We ran r2SCAN with a full core hole on an O atom (neighbours Zn at 1.88 Å (which has 4 O), Zn at 1.89 Å (4 O), Zn at 1.90 Å (5 O)) in a-Ga-Zn-O (cation ratio Ga:Zn = 1:2) (quenched structure 1, no defects, broadening of 1 eV, energy axis shifted so the ZnO peak matches experiment) (remark: such values missed their lab check; a learned potential made the glass) and found that its oxygen K-edge XAS onset (0.25 Mb cross-section threshold) is 531.76 eV, its centre of gravity of the oxygen K-edge X-ray absorption spectrum over 528–548 eV is 538.53 eV, its O K-edge XANES peak energy (peak 1 of 3) is 536.2 eV, its O K-edge absorption peak energy (2nd of 3 peaks) is 541.3 eV and its energy of the 3rd of 3 peaks in the O K-edge XAS spectrum is 543.4 eV.

When an O atom (neighbours Zn at 1.97 Å (which has 4 O), In at 2.10 Å (5 O), In at 2.13 Å (6 O), Zn at 2.19 Å (5 O)) in amorphous phase of In-Ga-Zn-O with 2:1:3 cation stoichiometry (quenched structure 6, no defects, broadening of 1 eV, energy axis shifted so the ZnO peak matches experiment) is calculated with LAK with a full core hole on r2SCAN geometries (remark: such values missed their lab check; a learned potential made the glass), the oxygen K-edge XAS onset (0.25 Mb cross-section threshold) is 531.96 eV, the centre of gravity of the oxygen K-edge X-ray absorption spectrum over 528–548 eV is 538.20 eV, the O K-edge XANES peak energy (peak 1 of 3) is 534.1 eV, the O K-edge absorption peak energy (2nd of 3 peaks) is 537.6 eV and the energy of the 3rd of 3 peaks in the O K-edge XAS spectrum is 545.2 eV.

When an O atom (neighbours Ga at 1.93 Å (which has 5 O), Ga at 1.96 Å (4 O), In at 2.10 Å (6 O), In at 2.28 Å (6 O); 3.58 Å from the defect) at an O vacancy (charge +2; the missing O was bonded to 3 Ga; nearest metals Ga at 1.6 Å, Ga at 2.4 Å, Ga at 3.1 Å, In at 3.3 Å and Ga at 3.6 Å) in a-In-Ga-O (cation ratio In:Ga = 1:5) (broadened by 1 eV, energy scale aligned to the experimental peak of ZnO) is calculated with LAK with a full core hole on r2SCAN geometries (remark: such values missed their lab check; a learned potential made the glass; includes a lasting rearrangement of the glass), the oxygen K-edge XAS onset (0.25 Mb cross-section threshold) is 532.54 eV, the centre of gravity of the oxygen K-edge X-ray absorption spectrum over 528–548 eV is 538.69 eV, the O K-edge XANES peak energy (peak 1 of 4) is 534.4 eV, the O K-edge absorption peak energy (2nd of 4 peaks) is 536.5 eV, the energy of the 3rd of 4 peaks in the O K-edge XAS spectrum is 540.5 eV and the position of the 4th of 4 absorption peaks at the O K edge is 546.4 eV.

We ran r2SCAN with half a core hole on an O atom (neighbours Zn at 2.00 Å (which has 4 O), Zn at 2.11 Å (4 O), In at 2.15 Å (6 O), In at 2.21 Å (5 O)) in a-In-Zn-O (cation ratio In:Zn = 1:5) (quenched structure 5, no defects, broadening of 1 eV, energy axis shifted so the ZnO peak matches experiment) (remark: such values missed their lab check; a learned potential made the glass) and found that its oxygen K-edge XAS onset (0.25 Mb cross-section threshold) is 531.14 eV, its centre of gravity of the oxygen K-edge X-ray absorption spectrum over 528–548 eV is 538.35 eV, its O K-edge XANES peak energy (peak 1 of 3) is 533.2 eV, its O K-edge absorption peak energy (2nd of 3 peaks) is 535.0 eV and its energy of the 3rd of 3 peaks in the O K-edge XAS spectrum is 538.5 eV.

We ran r2SCAN with a full core hole on an O atom (neighbours In at 2.10 Å (which has 6 O), In at 2.18 Å (6 O), In at 2.19 Å (5 O), In at 2.64 Å (6 O)) in amorphous In-Ga-Zn oxide (In:Ga:Zn = 3:2:1) (defect-free, quenched sample 8, 1 eV broadening, energy scale calibrated to ZnO's measured peak) (remark: such values missed their lab check; a learned potential made the glass) and found that its oxygen K-edge XAS onset (0.25 Mb cross-section threshold) is 531.25 eV, its centre of gravity of the oxygen K-edge X-ray absorption spectrum over 528–548 eV is 538.20 eV, its O K-edge XANES peak energy (peak 1 of 2) is 532.8 eV and its O K-edge absorption peak energy (2nd of 2 peaks) is 539.7 eV.

We ran r2SCAN with half a core hole on an O atom (neighbours Zn at 2.02 Å (which has 4 O), Ga at 2.07 Å (5 O), Zn at 2.10 Å (4 O), In at 2.21 Å (5 O); 3.83 Å from the defect) at an O vacancy (charge +2; the missing O was bonded to 4 Zn; nearest metals Zn at 2.0 Å, Zn at 2.1 Å, Zn at 2.1 Å, Zn at 2.3 Å and Ga at 3.3 Å) in amorphous phase of In-Ga-Zn-O with 5:1:6 cation stoichiometry (broadened by 1 eV, energy scale aligned to the experimental peak of ZnO) (remark: such values missed their lab check; a learned potential made the glass) and found that its oxygen K-edge XAS onset (0.25 Mb cross-section threshold) is 530.93 eV, its centre of gravity of the oxygen K-edge X-ray absorption spectrum over 528–548 eV is 538.57 eV, its O K-edge XANES peak energy (peak 1 of 4) is 531.9 eV, its O K-edge absorption peak energy (2nd of 4 peaks) is 534.2 eV, its energy of the 3rd of 4 peaks in the O K-edge XAS spectrum is 535.6 eV and its position of the 4th of 4 absorption peaks at the O K edge is 541.0 eV.

We ran r2SCAN with a full core hole on an O atom (of a hydroxyl; neighbours Ga at 1.89 Å (which has 5 O), Ga at 2.05 Å (5 O); H at 1.001 Å; 1.0 Å from the defect) at interstitial H (charge +1; as a hydroxyl; nearest metals Ga at 2.4 Å, Ga at 2.4 Å, Zn at 2.6 Å, Zn at 2.7 Å and In at 2.8 Å) in amorphous phase of In-Ga-Zn-O with 1:2:1 cation stoichiometry (broadened by 1 eV, energy scale aligned to the experimental peak of ZnO) (remark: such values missed their lab check; a learned potential made the glass) and found that its oxygen K-edge XAS onset (0.25 Mb cross-section threshold) is 533.77 eV, its centre of gravity of the oxygen K-edge X-ray absorption spectrum over 528–548 eV is 539.44 eV, its O K-edge XANES peak energy (peak 1 of 2) is 535.6 eV and its O K-edge absorption peak energy (2nd of 2 peaks) is 539.4 eV.

We ran LAK with a full core hole on r2SCAN geometries on an O atom (neighbours Ga at 1.82 Å (which has 4 O), In at 2.06 Å (5 O), Zn at 2.11 Å (5 O)) in amorphous phase of In-Ga-Zn-O with 4:2:3 cation stoichiometry (quenched structure 6, no defects, broadening of 1 eV, energy axis shifted so the ZnO peak matches experiment) (remark: such values missed their lab check; a learned potential made the glass) and found that its oxygen K-edge XAS onset (0.25 Mb cross-section threshold) is 531.28 eV, its centre of gravity of the oxygen K-edge X-ray absorption spectrum over 528–548 eV is 538.56 eV, its O K-edge XANES peak energy (peak 1 of 4) is 533.5 eV, its O K-edge absorption peak energy (2nd of 4 peaks) is 535.4 eV, its energy of the 3rd of 4 peaks in the O K-edge XAS spectrum is 537.8 eV and its position of the 4th of 4 absorption peaks at the O K edge is 545.7 eV.

When the O atom (of those within 4 Å) whose 1s level changes most at an O vacancy (charge 0) in amorphous Ga-Zn oxide (Ga:Zn = 1:5) is calculated with r2SCAN with half a core hole (remark: such values missed their lab check; a learned potential made the glass; some sites include a lasting rearrangement of the glass), the site-averaged O K-edge XANES onset energy (3 sites with 3 Zn nearest neighbors, 0.25 Mb cross-section criterion, 1 eV broadening, energy scale aligned with the measured ZnO peak) is 531.36 eV, the site-averaged O K-edge XANES onset energy (9 sites with 4 Zn nearest neighbors, 0.25 Mb cross-section criterion, 1 eV broadening, energy scale aligned with the measured ZnO peak) is 531.57 eV, the 28-site mean of the normalised first moment M1/M0 of the O K-edge XAS (528–548 eV integration window, 1 eV broadening, calibrated against the measured ZnO peak) is 538.93 eV, the min E_centroid across 28 sites for O K-edge XAS (528–548 eV, 1 eV broadening, calibrated on the measured ZnO peak) is 538.59 eV, the centroid energy Ec of the O K-edge X-ray absorption spectrum (integration window 528–548 eV, 1 eV broadening, measured ZnO peak as energy calibrant, largest value for 28 sites) is 539.25 eV and the 1σ scatter in the centre of gravity of the oxygen K-edge absorption among 28 sites is 0.16 eV.

When an O atom (neighbours Zn at 1.93 Å (which has 4 O), In at 2.03 Å (4 O), Zn at 2.05 Å (5 O), Zn at 2.08 Å (4 O); 2.42 Å from the defect) at an O vacancy (charge +2; the missing O was bonded to 2 In and 2 Zn; nearest metals In at 2.4 Å, In at 2.7 Å, Zn at 2.7 Å, Zn at 2.7 Å and Zn at 2.7 Å) in a-In-Zn-O (cation ratio In:Zn = 1:1) (broadened by 1 eV, energy scale aligned to the experimental peak of ZnO) is calculated with r2SCAN with a full core hole (remark: such values missed their lab check; a learned potential made the glass), the oxygen K-edge XAS onset (0.25 Mb cross-section threshold) is 531.18 eV, the centre of gravity of the oxygen K-edge X-ray absorption spectrum over 528–548 eV is 538.52 eV, the O K-edge XANES peak energy (peak 1 of 2) is 536.1 eV and the O K-edge absorption peak energy (2nd of 2 peaks) is 540.9 eV.

When an O atom (neighbours In at 2.04 Å (which has 5 O), Zn at 2.07 Å (5 O), In at 2.09 Å (6 O)) in amorphous In-Zn oxide (In:Zn = 1:2) (defect-free, quenched sample 1, 1 eV broadening, energy scale calibrated to ZnO's measured peak) is calculated with r2SCAN with half a core hole (remark: such values missed their lab check; a learned potential made the glass), the oxygen K-edge XAS onset (0.25 Mb cross-section threshold) is 530.84 eV, the centre of gravity of the oxygen K-edge X-ray absorption spectrum over 528–548 eV is 538.36 eV, the O K-edge XANES peak energy (peak 1 of 4) is 532.9 eV, the O K-edge absorption peak energy (2nd of 4 peaks) is 536.0 eV, the energy of the 3rd of 4 peaks in the O K-edge XAS spectrum is 537.4 eV and the position of the 4th of 4 absorption peaks at the O K edge is 541.5 eV.

We ran LAK with a full core hole on r2SCAN geometries on an O atom (of a hydroxyl; neighbours In at 2.20 Å (which has 5 O), In at 2.22 Å (5 O), In at 2.40 Å (6 O); H at 1.003 Å; 1.0 Å from the defect) at interstitial H (charge +1; as a hydroxyl; nearest metals In at 2.6 Å, Ga at 2.7 Å, In at 2.7 Å, In at 2.8 Å and In at 2.8 Å) in amorphous phase of In-Ga-Zn-O with 3:1:1 cation stoichiometry (broadened by 1 eV, energy scale aligned to the experimental peak of ZnO) (remark: such values missed their lab check; a learned potential made the glass) and found that its oxygen K-edge XAS onset (0.25 Mb cross-section threshold) is 532.69 eV, its centre of gravity of the oxygen K-edge X-ray absorption spectrum over 528–548 eV is 539.50 eV, its O K-edge XANES peak energy (peak 1 of 4) is 534.2 eV, its O K-edge absorption peak energy (2nd of 4 peaks) is 536.2 eV, its energy of the 3rd of 4 peaks in the O K-edge XAS spectrum is 539.6 eV and its position of the 4th of 4 absorption peaks at the O K edge is 546.6 eV.

When an O atom (neighbours Zn at 1.83 Å (which has 3 O), Ga at 1.86 Å (4 O), Ga at 1.91 Å (4 O); 3.4 Å from the defect) at an O vacancy (charge +2; the missing O was bonded to 2 In and 2 Zn; nearest metals Zn at 1.8 Å, In at 2.3 Å, In at 2.3 Å, Zn at 2.8 Å and Ga at 3.3 Å) in amorphous In-Ga-Zn oxide (In:Ga:Zn = 1:1:2) (1 eV broadening, energy scale calibrated to ZnO's measured peak) is calculated with r2SCAN with a full core hole (remark: such values missed their lab check; a learned potential made the glass), the oxygen K-edge XAS onset (0.25 Mb cross-section threshold) is 532.39 eV, the centre of gravity of the oxygen K-edge X-ray absorption spectrum over 528–548 eV is 538.99 eV, the O K-edge XANES peak energy (peak 1 of 2) is 537.0 eV and the O K-edge absorption peak energy (2nd of 2 peaks) is 538.9 eV.

When an O atom (neighbours Ga at 1.80 Å (which has 4 O), Ga at 1.91 Å (5 O), In at 2.18 Å (5 O); 1.93 Å from the defect) at an O vacancy (charge +2; the missing O was bonded to 1 In, 2 Ga and 1 Zn; nearest metals Ga at 2.1 Å, In at 2.2 Å, Ga at 2.3 Å, Zn at 2.4 Å and Ga at 3.6 Å) in InGaZnO4 (amorphous, quench rate = 270 K/ps) (broadened by 1 eV, energy scale aligned to the experimental peak of ZnO) is calculated with r2SCAN with a full core hole (remark: such values missed their lab check; a learned potential made the glass), the oxygen K-edge XAS onset (0.25 Mb cross-section threshold) is 532.45 eV, the centre of gravity of the oxygen K-edge X-ray absorption spectrum over 528–548 eV is 538.31 eV and the position of the only O K-edge absorption peak is 534.3 eV.

We ran LAK with a full core hole on r2SCAN geometries on an O atom (neighbours In at 2.04 Å (which has 4 O), In at 2.14 Å (6 O), In at 2.22 Å (6 O)) in a-In-Ga-O (cation ratio In:Ga = 2:1) (quench 6, defect-free, rearranged to lower energy, 1 eV broadening, energies calibrated to expt. ZnO peak) (remark: such values missed their lab check; a learned potential made the glass) and found that its oxygen K-edge XAS onset (0.25 Mb cross-section threshold) is 530.83 eV, its centre of gravity of the oxygen K-edge X-ray absorption spectrum over 528–548 eV is 538.20 eV, its O K-edge XANES peak energy (peak 1 of 3) is 532.6 eV, its O K-edge absorption peak energy (2nd of 3 peaks) is 539.0 eV and its energy of the 3rd of 3 peaks in the O K-edge XAS spectrum is 544.3 eV.

We ran r2SCAN with half a core hole on an O atom (neighbours Ga at 2.04 Å (which has 5 O), In at 2.21 Å (6 O), In at 2.27 Å (6 O), In at 2.29 Å (6 O)) in amorphous phase of In-Ga-Zn-O with 2:1:2 cation stoichiometry (quenched structure 7, no defects, broadening of 1 eV, energy axis shifted so the ZnO peak matches experiment) (remark: such values missed their lab check; a learned potential made the glass) and found that its oxygen K-edge XAS onset (0.25 Mb cross-section threshold) is 531.36 eV, its centre of gravity of the oxygen K-edge X-ray absorption spectrum over 528–548 eV is 538.40 eV, its O K-edge XANES peak energy (peak 1 of 2) is 534.3 eV and its O K-edge absorption peak energy (2nd of 2 peaks) is 538.5 eV.